Calculated properties

GGA-PBE predicts that barium metatantalate [P-62c] has a magnetization M of 0.00 μB per atom. r2SCAN+U gives CoCrO$_{4}$Zn [P-4m2] a largest atomic magnetic moment of 2.41 μB, a spontaneous magnetization of 0.00 T and an energy gain of the FM state over the most stable alternative spin configuration of -25.6 meV per magnetic atom. r²SCAN predicts that CsTlHfF6 [P-3m1] has a magnetization M of 0.00 μB per atom. r2SCAN+rVV10 predicts that NaAs2F7 [Imm2] has a magnetization M of 0.00 μB per atom. r2SCAN+U predicts that Ba$_{2}$MoO$_{4}$ [Immm] has a magnetization M of 0.00 μB per atom. r²SCAN gives BaK$_{3}$Ra$_{2}$Sb$_{3}$ [Imm2] a heat of formation of -0.94 eV/atom. HSEsol gives CsI$_{4}$Lu [I4$_{1}$/a] a heat of formation of -1.50 eV/atom. r2SCAN+rVV10 gives uranic oxide [P-1] a shear modulus G of 42 GPa. r2SCAN+U predicts that MnCrO2(OH)2 [Fdd2] has a volume per atom of 8.1 Å^3/atom. HSE gives barium nickel tetrafluoride [Cmc2$_{1}$] a magnetization M of 0.00 μB per atom. r2SCAN+rVV10 gives MgNa$_{2}$Se$_{4}$Sn [C2/c] a theoretical band gap of 1.05 eV. GGA-PBE gives C$_{3}$Nb$_{5}$Ta$_{2}$Te$_{8}$ [P-3m1] a magnetization M of 0.00 μB per atom. r2SCAN+rVV10 predicts that Na$_{2}$O$_{8}$TeTi$_{2}$ [C2/m] has a heat of formation of -2.43 eV/atom. r²SCAN gives CsFe$_{2}$O$_{4}$ [I-4] a volume per atom of 19.1 Å^3/atom. AFQMC on cohesion (with the RPA's size correction) predicts that chalcopyrite BCuSe$_{2}$ has an atomisation energy per atom calculated with AFQMC of 3.97 eV/atom and a fraction of the cohesive energy due to electron correlation of 47 %. r2SCAN+rVV10 predicts that Cl$_{5}$PbY [Cc] has a density of 4.63 g cm⁻³, an energy relative to the most stable decomposition products of 12 meV atom⁻¹ and a cohesive energy (E$_{coh}$) of 4.16 eV/atom. HSE predicts that O$_{8}$PbZr$_{3}$ [P1] has a theoretical band gap of 3.44 eV. GGA-PBE gives NdRu₃Si₂ (neodymium ruthenium silicide) [P6/mmm] (without spin polarization) a heat of formation of -0.62 eV/atom. r2SCAN+U gives Cl$_{8}$F$_{3}$Mn$_{2}$Na$_{7}$ [Pmm2] a volume per atom of 21.1 Å^3/atom. r²SCAN predicts that Fe$_{6}$LiN$_{2}$Pd [Immm] has a volume per atom of 11.1 Å^3/atom. r2SCAN+D4 predicts that Cl$_{3}$MoS [C2/c] has a magnetization M of 0.00 μB per atom. r2SCAN+D4 gives Sb$_{2}$SeTe$_{2}$ [R-3m] (species: O2) a negative of the reaction energy for O$_{2}$ uptake of 4.31 eV per molecule and a first-step O$_{2}$ uptake by mass of 5.5 %. GGA-PBEsol gives strontium metatantalate [P4/mmm] a heat of formation of -3.07 eV/atom. r²SCAN gives Cl$_{10}$FeMn$_{4}$ [Pnnm] a theoretical band gap of 1.15 eV. r2SCAN+U gives manganic fluoride [C2/m] a theoretical min. direct gap of 2.42 eV. r²SCAN gives Sc3Zr3N2S4 [R3m] a heat of formation of -1.95 eV/atom. r²SCAN predicts that Rb2CrCl4 [I4/mmm] has a magnetization M of 0.57 μB per atom. GGA-PBE gives U₂N₂Te [I4/mmm] a magnetization M of 0.80 μB per atom. r²SCAN predicts that La$_{2}$Ni$_{6}$Zn$_{11}$ [R-3m] has a volume per atom of 14.8 Å^3/atom. r2SCAN+rVV10 predicts that B$_{3}$Hf$_{8}$Te$_{6}$ [R-3m] has a density of 10.30 g cm⁻³, a cohesive energy (E$_{coh}$) of 5.95 eV/atom and a density of states at the Fermi level of 0.383 per eV per atom. GGA-PBE gives BErIr$_{3}$ [Pm-3m] (remark: 4f moments left out) a magnetization M of 0.00 μB per atom. r²SCAN gives AuGePt$_{4}$Sc [P4/mmm] (no spin) a heat of formation of -0.78 eV/atom.